First-principles data

TASK gives Be3ZnS3Te (space group R3m) (remark: doubtful) a hole effective mass mh* harmonically averaged over directions of 0.444 m_e.
hybrid DFT (HSE06) predicts that Cu2GeTe3 (space group Imm2) (uniaxial strain ∥ [001]: -0.75%) has a density of states within about 0.2 eV of the Fermi energy of 0.065 states/eV per atom.